## beta-hafnium metal
GGA-PBE results
formation energy: 0.18 eV atom⁻¹

## configuration 858849 of the +2 charge state of the defect formed by inserting 1 arsenic atom(s) and 3 silicon atom(s) into the Si lattice
PBEsol results
E_rel (start = 0): -0.85 eV

## Zn₃In₂Se₆ in R3
HSE06 hybrid DFT results
theoretical lowest direct bandgap: 1.89 eV

## CsCu₃S₂ in P3̄m1
r2SCAN+rVV10 results
formation energy: -0.59 eV atom⁻¹